Simulation summary

When hexagonal NaSrBe$_2$Ge$_2$ (P6$_3$/mmc, #194) is calculated with DFT-r2SCAN, the magnetic moment is 0.00 μB/atom.
When CaMgNiAl2Si (Cmcm) is calculated with DFT-r2SCAN, the magnetic moment is 0.00 μB/atom.
When Tm2MgGe2 (P4/mbm) is calculated with DFT-r2SCAN (remark: 4f moments left out), the magnetic moment is 0.00 μB/atom.
We ran DFT-r2SCAN on triclinic CsGaSeBr$_2$ (P$\bar{1}$, #2) and found that its magnetic moment is 0.00 μB/atom.
We ran r2SCAN+rVV10 on ThTeSe (Pnma) and found that its magnetic moment is 0.00 μB/atom.
When gamma-CuTi-type TiAg is calculated with DFT-PBEsol, the magnetic moment is 0.00 μB/atom.
We ran r2SCAN+rVV10 on hexagonal NaSr$_3$N (P6$_3$/mmc, #194) and found that its magnetic moment is 0.00 μB/atom.
We ran DFT-PBEsol on CsCl-type thorium monotelluride and found that its magnetic moment is 0.00 μB/atom.
We ran vdW-DF-cx on orthorhombic KBi (Pmma, #51) and found that its magnetic moment is 0.00 μB/atom.
We ran DFT-r2SCAN on double perovskite Ba$_2$ScTaO$_6$ and found that its magnetic moment is 0.00 μB/atom.
We ran DFT-r2SCAN on tetragonal LiSrH$_2$Br (P4/nmm, #129) and found that its magnetic moment is 0.00 μB/atom.
We ran r2SCAN+rVV10 on monoclinic MgV$_2$O$_6$ (magnesium metavanadate) (C2, #5) and found that its magnetic moment is 0.00 μB/atom.